Simulation summary

* LiTlZnTe2 (C2/m): r2SCAN shifted to the HSE06 gap with spin–orbit coupling n<sub>∞</sub> 2.98, optical dielectric constant 8.87, refractive index at a wavelength of 589 nm 3.70, double refraction at long wavelengths 0.260, birefringence at a wavelength of 589 nm 0.478, threshold energy for direct absorption of 1 per micrometer 1.86 eV
* barium lanthanum indium selenide BaLa<sub>2</sub>In<sub>2</sub>Se<sub>7</sub> (No. 55): r2SCAN+rVV10 shifted to the HSE06 gap n<sub>∞</sub> 2.75, optical dielectric constant 7.57, refractive index at a wavelength of 589 nm 3.08, double refraction at long wavelengths 0.024, birefringence at a wavelength of 589 nm 0.075, threshold energy for direct absorption of 1 per micrometer 1.90 eV